Computed values

third intermediate in the aqueous cleavage of the Si-Si bond of SiH3-SiH3 (a cluster model of silicon) by F⁻, 4 further explicit waters, etchant at 1 mol/L, associative path; at this point: with the bond broken and a new group on the center by B3LYP-D4/C-PCM => length of the Si–Si bond to the leaving group 4.602 angstrom
amorphous In-Ga-Zn-O (In:Ga:Zn = 1:1:4), In atom (with a share of the trapped electrons; neighbours O at 2.06, 2.09 and 2.13 Å; nearest metal Zn at 2.76 Å; 1.78 Å from the defect) at an O vacancy (charge 0; the missing O was bonded to 1 In and 2 Zn; nearest metals Zn at 1.6 Å, Zn at 1.7 Å, In at 1.8 Å, Zn at 2.8 Å and In at 3.0 Å) by r2SCAN ΔSCF (remark: not checked against measurements; a learned potential made the glass) => In 3d core-level binding energy shift relative to the In average in the defect-free film -0.53 eV
amorphous In-Ga-Zn-O (In:Ga:Zn = 1:4:1), 13 non-hydroxyl O atoms (those within 4 Å of the defect) at interstitial H (charge +1; as a hydroxyl; nearest metals Ga at 2.3 Å, In at 2.8 Å, Ga at 3.0 Å, Zn at 3.1 Å and Ga at 3.2 Å) by r²SCAN (remark: not checked against measurements; a learned potential made the glass; includes a lasting rearrangement of the glass; without the cell's charged background, about 0.2 eV higher per unit of positive charge) => average initial-state O 1s core-level binding energy shift relative to the same atoms in the defect-free structure 0.02 eV
pristine Ru(0001), band of the bend of SiH bonded to three Ru (2 modes per cell) at the reacting site after the step SiH3* → SiH2* + H* (earlier: SiH4 dissociates at its bond to H), 1.0 nm² supercell by r2SCAN+rVV10 (remark: not checked against measurements; other bonds also changed, which the equation doesn't show; the product may have lower forms) => surface-normal component of the infrared intensity per cell 0.0 km/mol
surface reaction CHCHCCC_ads → C2H2_ads + CCC_ads at the Co/Si-terminated (110) surface of CoSi2 by optB88-vdW//rev-vdW-DF2 (remark: not checked against measurements) => energy change of the surface reaction, each species adsorbed on its own 1.10 eV
Hf0.5Zr0.5O2 with the monoclinic P21/c structure and dual cation substitution by La (9.38%) and P (9.38%), relaxed lattice parameters and positions (zero stress), one Hf13Zr13La3P3O64 SQS, no configurational averaging by r2SCAN+rVV10 (remark: not checked against measurements) => mean electronic dielectric constant 4.47
cubic diamond (C), Mg substitutional neighboring a Si substitutional, charge +1, spin 1/2, about Cs symmetry, nucleus: C with 3 C at 1.52 to 1.53 Å and 1 Si at 1.82 Å, 4.18 Å from the atom with the most spin by HSE06 (remark: probably depends on the cell's size) => ¹³C isotropic hyperfine parameter a_iso 20.1 MHz, dipolar ¹³C hyperfine coupling constant T (A∥ = a_iso + 2T) 10.0 MHz, Voronoi spin population of the atom 0.078 electrons, s contribution to the site's PAW-sphere spin magnetisation 0.004 electrons, p contribution to the site's PAW-sphere spin magnetisation 0.053 electrons
NZr in Fm-3m, (110)[1-10] shear superimposed on a constant hydrostatic tensile stress of 2 GPa, other stress components relaxed, stress and strain relative to the hydrostatic state by r²SCAN => relative volume change at 1.4% shear strain 0.0 %, relative volume change at 3.5% shear strain 0.2 %, relative volume change at 7% shear strain 0.8 %, relative volume change at 10.5% shear strain 1.8 %
amorphous indium zinc oxide with an atomic In:Zn ratio of 1:5, Zn atom (bonded to 3 O; to 4 O without the defect; 1.67 Å from the defect) at an O vacancy (charge 0; the missing O was bonded to 4 Zn; nearest metals Zn at 1.7 Å, Zn at 1.7 Å, Zn at 1.8 Å, Zn at 2.4 Å and Zn at 3.2 Å) by r²SCAN (remark: such values missed their lab check; a learned potential made the glass) => ⁶⁷Zn C_Q 12.9 MHz, EFG tensor asymmetry 0.65
amorphous Ga-Zn oxide (Ga:Zn = 5:1), O atom (of a hydroxyl; neighbours Ga at 1.89 Å (which has 4 O), Ga at 1.90 Å (4 O); H at 0.991 Å; 0.99 Å from the defect) at interstitial H (charge +1; as a hydroxyl; nearest metals Ga at 2.4 Å, Ga at 2.5 Å, Ga at 2.7 Å, Ga at 3.1 Å and Ga at 3.4 Å) by HSE06 ΔSCF on r2SCAN geometries (remark: a learned potential made the glass; includes a lasting rearrangement of the glass; without the cell's charged background, about 0.2 eV higher per unit of positive charge) => O 1s core-level binding energy shift relative to the O average in the defect-free film 1.93 eV
gaseous PbO2, name: lead dioxide by binary-encounter-Bethe (BEB) theory on G0W0 levels//ωB97X-D3(BJ) (remark: not checked against measurements; too low, as an outer core shell is left out) => total cross section for ionization by electron impact at 12 eV 0.209 Å², total cross section for ionization by electron impact at 15 eV 1.24 Å², total cross section for ionization by electron impact at 20 eV 2.86 Å², total cross section for ionization by electron impact at 30 eV 4.97 Å², total cross section for ionization by electron impact at 50 eV 6.80 Å², total cross section for ionization by electron impact at 70 eV 7.26 Å²
hydroxylated α-cristobalite SiO2(101) (single silanols, 4.9 OH/nm²), band of the O-H stretch of weakly hydrogen-bonded OH bonded to Si (2 modes per cell) at the reacting site before the step O-HfCl3* + MeNH2 → O-HfCl2(NHMe)* + HCl (earlier: HfCl4 binds at O-H and loses Cl as HCl), 1.6 nm² supercell by rev-vdW-DF2 => mean length of the bonds involved in the stretch 0.974 angstrom
amorphous In-Ga-Zn-O (In:Ga:Zn = 1:1:2), O atom (bonded to 2 In, 1 Ga and 1 Zn; 3.38 Å from the defect) at interstitial H (charge +1; as a hydroxyl; nearest metals Ga at 2.4 Å, Zn at 2.5 Å, Ga at 2.7 Å, Zn at 2.8 Å and In at 2.9 Å) by LAK on r2SCAN geometries (remark: such values missed their lab check; a learned potential made the glass) => oxygen-17 quadrupolar coupling C_Q -2.74 MHz
Ni on the Si site at the (131) twin boundary in C54 TiSi2, one solute atom per 0.73 nm², substituted for Si lying 0.5 Å from the boundary plane, a and c taken as the shortest and longest axes by r²SCAN (remark: not checked against measurements) => E_seg relative to a substitutional site in bulk TiSi2 (negative if bound) -1.15 eV
amorphous Ga-Zn oxide (Ga:Zn = 1:1), Zn atom (bonded to 4 O; 3.80 Å from the defect) at an O vacancy (charge 0; the missing O was bonded to 2 Ga and 1 Zn; nearest metals Ga at 1.5 Å, Ga at 1.7 Å, Ga at 3.5 Å, Ga at 3.6 Å and Zn at 3.6 Å) by HSE06 on r2SCAN geometries (remark: such values missed their lab check; a learned potential made the glass; includes a lasting rearrangement of the glass) => ⁶⁷Zn C_Q 14.2 MHz
monoclinic O2Zr in P2_1/c, Mg-for-Zr substitution neighboring H at an interstitial site, charge 0, spin 1/2, about C1 symmetry, nucleus: O with 3 Zr at 2.08 to 2.17 Å and 1 O at 2.35 Å, 2.35 Å from the atom with the most spin by r2SCAN on HSE06 geometries (remark: this charge is never the stable one) => nuclear quadrupole coupling constant of ¹⁷O -3.62 MHz, Voronoi spin population of the atom 0.243 electrons
amorphous In-Ga oxide (In:Ga = 1:1), In atom (bonded to 5 O and 1 H; to 5 O without the defect; 2.23 Å from the defect) at interstitial H (charge -1; as H on metal; nearest metals In at 1.8 Å, In at 2.2 Å, In at 2.5 Å, Ga at 3.0 Å and Ga at 3.2 Å) by r²SCAN (remark: not checked against measurements; a learned potential made the glass; usually not the lowest form at this charge; without the cell's charged background, about 0.2 eV higher per unit of positive charge; with the core hole its sign may differ) => In 1s binding energy shift in the initial-state approximation, relative to the In mean in the pristine film -0.07 eV, In 1s binding energy shift without final-state effects, relative to the same atom in the absence of the defect 0.00 eV
elementary step SiHCl3* → SiHCl2* + Cl* on NbSi2(10-12) (Si termination) with N(CH3)2 pre-adsorbed at 3.9 per nm², 1.53 nm² surface supercell by harmonic transition-state theory on rev-vdW-DF2 (remark: this method missed its lab check on clean surfaces' barriers; the barrier may be too low, as DFT didn't follow the whole path) => 200 °C forward rate constant, log10(k/s⁻¹) -0.6, 300 °C forward rate constant, log10(k/s⁻¹) 1.7, 400 °C forward rate constant, log10(k/s⁻¹) 3.4, log10 of the reactive sticking probability at 300 °C, assuming no blocking by the layer -11.1
beta-Ga2O3 in C2/m, C-for-O substitution neighboring a Ti-for-Ga substitution, charge +1, on the O site with 3 Ga at 1.84 to 1.94 Å and the Ga site with 6 O at 1.94 to 2.07 Å, atom: O with 2 Ga at 1.86 to 2.01 Å and 1 Ti at 1.90 Å, 1.9 Å from the defect by HSE06 ΔSCF on r2SCAN geometries (remark: such values missed their lab check) => O 1s core-level shift relative to the same site in the perfect crystal 0.57 eV, O 1s core-level binding energy shift relative to the average over O sites in the perfect crystal 0.34 eV
argutite (GeO2), Sr-for-Ge substitution by HSE06 (remark: a charge may not be stable) => no-phonon line energy for electron trapping by the defect in charge state -1 2.72 eV, Franck-Condon shift dFC for capture of an electron by a center of charge -1 1.63 eV, avg. phonon energy (e⁻ capture at q = -1) 69 meV, lower bound on the HR factor for electron capture at charge -1 23.8, classical nonradiative multiphonon (NMP) barrier for electron capture in charge state -1 0.18 eV, emission peak energy for radiative electron capture in charge state -1 1.09 eV
CMo2 in Pbcn, Mn-for-C substitution, chemical potentials bounded by the elemental phases or spontaneous vacancy formation, competing compounds not considered by r²SCAN (remark: not checked against measurements) => solution energy of Mn under Mo-rich conditions, relative to bulk Mn 4.18 eV, solution energy of Mn under C-rich conditions, relative to bulk Mn 4.68 eV
AlSb in F-43m, Mn at an interstitial site by r2SCAN+rVV10 with HSE06 band edges (remark: a lower state may be missing; spin-orbit coupling matters here, and is left out; less sure for a partly filled d or f shell) => (2+/1+) level relative to the valence band maximum 0.76 eV, (2+/1+) level's depth below the conduction band minimum 1.00 eV
c-BN, Cu-for-B substitution, charge +1, spin 3/2, about Td symmetry, nucleus: B with 4 N at 1.54 to 1.57 Å, 2.61 Å from the atom with the most spin, mean of 12 alike by HSE06 (remark: in a test radical the isotropic part was over 25% off the all-electron value) => smallest-magnitude ¹¹B A-tensor principal component -2.15 MHz, principal ¹¹B hyperfine coupling constant with the second-largest absolute value -4.54 MHz, largest-magnitude principal value of the ¹¹B hyperfine tensor -5.33 MHz, core polarisation term of the ¹¹B isotropic HFCC 0.26 MHz
uncoated MgO(100) substrate, ordered monolayer of the amine C4H11N (R-NH2 → RNH2*, R = butyl) by rev-vdW-DF2 (remark: not checked against measurements; a small difference, which magnifies errors) => reaction energy ΔEr per molecule inserted into the monolayer (from 3.25 to 3.79 molecules/nm², negative if downhill) -0.1 eV, reaction energy ΔEr per molecule inserted into the monolayer (from 3.79 to 4.55 molecules/nm², negative if downhill) -1.2 eV